Calculations on a Zr atom (bonded to 3 N and 5 C) of intact adsorbed ZrCp(NMe2)3 on bare Mo(110) (coverage 0.89 per nm²) with RPBE ΔSCF on r2SCAN+rVV10 geometries (remark: not checked against measurements; less sure for a transition metal in a compound) yield a core-level Zr 3d5/2 binding-energy shift (relative to Zr bonded to 3 N and 5 C in gaseous ZrCp(NMe2)3, after adding the adsorbate-free surface's work function) of -0.59 eV.
Calculations on a surface Zr atom (bonded to 6 O, and to Cl of the adsorbate; 1.3 Å below the adsorbate-free surface's top heavy atom) beside reacted HCl (split into Cl (on Zr) and H (on O)) on clean monoclinic ZrO$_2$($\bar{1}$11) slab (θ = 0.75 nm⁻²) with HSE06 ΔSCF on r2SCAN+rVV10 geometries (remark: its lab check passed, but had no case like this; other products may be lower; less sure for a transition metal in a compound) yield a binding energy offset of the zirconium 3d5/2 photoemission peak from the substrate's own peak of 0.06 eV.